Simulation summary

| crystal | symmetry | case | method | remark | surface energy [J/m^2] |
|---|---|---|---|---|---|
| CdP2 | Pna21 | (111) surface | r2SCAN | may be polar | 0.69 |
| HgGa4Sb4Te(11-23) | R3m, rhombohedral | - | r²SCAN+rVV10 | - | 0.64 |
| spinel cadmium aluminate(311) | - | - | r2SCAN | may be polar | 1.47 |
| BaSrCoN2(100) | C2/m, monoclinic | - | r2SCAN | - | 0.46 |
| Ca4Hg3Bi | I4/mmm | (314) surface | r2SCAN | - | 0.70 |
| Nd2SnTe(100) | I41/amd, tetragonal | - | r2SCAN | - | 0.57 |
| CsCuSe2 | P21/c | (10-1) surface | r2SCAN | perhaps lowered by a distortion | 0.20 |
| CaNiPd3O8 | R-3m | (0001) surface | r2SCAN | - | 0.76 |
| YZnGe(11-28) | P63/mmc, hexagonal | - | r2SCAN | - | 1.30 |
| Cd2ZnSe2S(130) | Imm2, orthorhombic | - | r²SCAN+rVV10 | - | 0.63 |
| NaTl2MoF6(100) | Fm-3m, cubic | - | r²SCAN+U | - | 0.38 |
| GdSn(010) | Cmcm, orthorhombic | - | r2SCAN | - | 0.80 |
| defect chalcopyrite ZnGa2S4 | I-4 | (102) surface | r2SCAN | - | 0.66 |
| Mg2HgTe3(13-3) | Cc, monoclinic | - | r²SCAN+rVV10 | - | 0.40 |
| Mn3Pd7(111) | C2/m, monoclinic | - | r²SCAN+rVV10 | - | 2.13 |
| Y3ScO6(21-34) | R-3, rhombohedral | - | r2SCAN | - | 1.36 |